Simulation summary

We ran HSE06 hybrid DFT on Ca_B in cubic boron monophosphide (remark: not converged with the cell's size; not checked against measurements) and found that its (0/+1) charge transition level above the VBM is 0.86 eV and its donor ionization energy (0/+1) is 1.10 eV. When La on Hf's site in 1T-HfS2 [P-3m1] is calculated with r2SCAN+rVV10 with HSE06 band edges (remark: not converged with the cell's size; a charge may not be stable; less sure for a partly filled d or f shell; this method missed its lab check), the (−1/+3) charge transition level above the VBM is 0.18 eV. When Al_C in 4H-carborundum (C site with quasi-cubic stacking, spin magnetic moments of 1 μB in the +2 charge state and 2 μB in the +1 charge state, with the +1 state in a metastable atomic configuration) is calculated with DD-r2SCAN (remark: the same atoms are lower as another defect; the spin is unsure), the (+1/+2) charge transition level above the VBM is 1.12 eV and the (+1/+2) charge transition level below the CBM is 2.38 eV. When K_i in cubic In3AlAs4 [P-43m, no. 215] (atomically ordered alloy) is calculated with HSE06 + a hydrogenic model with r2SCAN's band mass (remark: a lower state may be missing; spin-orbit coupling matters here, and is left out; this method missed its lab check), the (0/+1) charge transition level above the VBM is 1.04 eV and the donor ionization energy (0/+1) is 0.00 eV. We ran HSE06 hybrid DFT on a C_O-Zr_Al pair in alpha-aluminum(III) oxide [R-3c, no. 167] (global-minimum configuration found for each charge state) (remark: not checked against measurements) and found that its acceptor ionization energy (−1/0) is 4.55 eV, its pressure coefficient of the (0/-1) charge transition level with respect to the valence band edge is 13 meV/GPa and its d[EC − ε(0/-1)]/dP is 39 meV/GPa. We ran DD-PBE0 on r2SCAN geometries on Ti interstitial in a-SiO2 (averaged over the lowest-energy site in each cell) (remark: not checked against measurements; a learned potential made the glass; this method may prefer other sites) and found that its (0/+1) charge transition level above the VBM is 6.65 eV. We ran DD-r2SCAN on a Be_Al-Vac_As pair in AlAs (aluminium arsenide) (global-minimum configuration found for each charge state) (remark: not checked against measurements) and found that its acceptor ionization energy (−1/0) is 1.82 eV, its pressure coefficient of the (0/-1) charge transition level with respect to the valence band edge is -21 meV/GPa and its d[EC − ε(0/-1)]/dP is 3 meV/GPa. When B_O in rhombohedral lanthanum aluminium oxide is calculated with r2SCAN with HSE06 band edges (remark: r2SCAN misplaces the host's 4f levels; the host's gap may be too narrow), the (−3/−2) charge transition level above the VBM is 4.82 eV and the (−3/−2) charge transition level below the CBM is 0.50 eV. When an extra Ag atom in porous organosilicate dielectric (SiCOH) with 2 CH3 : 3 Si (averaged over the lowest-energy site in each cell) is calculated with PBEsol on r2SCAN geometries (remark: not checked against measurements; the glass is a bond-switching model; inside a band), the (+1/+2) charge transition level above the VBM is -0.86 eV. When Mn_Si in zircon-type hafnium(IV) silicate is calculated with r2SCAN with HSE06 band edges (remark: less sure for a partly filled d or f shell; the host's gap may be too narrow; this method missed its lab check), the (+1/+2) charge transition level above the VBM is 0.64 eV, the (+1/+2) charge transition level below the CBM is 6.60 eV, the (0/+1) charge transition level above the VBM is 2.20 eV, the donor ionization energy (0/+1) is 5.04 eV, the acceptor ionization energy (−1/0) is 3.41 eV and the (−1/0) charge transition level below the CBM is 3.84 eV. We ran DD-r2SCAN on interstitial C in monoclinic ZrO2 [P21/c] (net spin 1 μB at charge -1 and 0 μB at charge -2, in a metastable form at charge -2) (remark: one charge is never the lowest (negative U)) and found that its (−2/−1) charge transition level above the VBM is 4.14 eV and its (−2/−1) charge transition level below the CBM is 1.87 eV. We ran HSE06 hybrid DFT on Pb_Ga in beta-gallium sesquioxide [C2/m, no. 12] (gallium site having 6 oxygen neighbours, mean distance 2.00 Å, excess of spin-up over spin-down worth 0 μB at charge +1 and 1 μB at charge 0) (remark: one charge is never the lowest (negative U)) and found that its (0/+1) charge transition level above the VBM is 3.43 eV and its donor ionization energy (0/+1) is 0.78 eV. We ran HSE06 hybrid DFT on N on S's site in Ge4SeS3 [P-1] (an ordered alloy, on the 2i site with 3 Ge neighbours at a mean 2.44 Å) (remark: may be too deep; a lower state may be missing; not checked against measurements) and found that its acceptor ionization energy (−1/0) is 0.15 eV and its (−1/0) charge transition level below the CBM is 1.48 eV. When a Te_Si-O_i pair in Si (elemental silicon) (total spin moment of 1 μB in the +1 charge state and 0 μB in the 0 charge state) is calculated with HISS (remark: depends on the cell's size; this method missed its lab check), the (0/+1) charge transition level above the VBM is 1.33 eV and the donor ionization energy (0/+1) is 0.09 eV. When Au_i in cubic boron monoarsenide [F-43m, no. 216] is calculated with r2SCAN with HSE06 band edges (remark: a lower state may be missing; not converged with the cell's size; spin-orbit coupling matters here, and is left out; less sure for a partly filled d or f shell; a charge may not be stable), the acceptor ionization energy (−1/0) is 1.49 eV and the (−1/0) charge transition level below the CBM is 0.34 eV. When Hg on Ge's site in rutile GeO2 [P42/mnm] (net spin 1 μB at charge -1 and 0 μB at charge -2) is calculated with HSE06 hybrid DFT, the (−2/−1) charge transition level above the VBM is 2.41 eV and the (−2/−1) charge transition level below the CBM is 1.36 eV.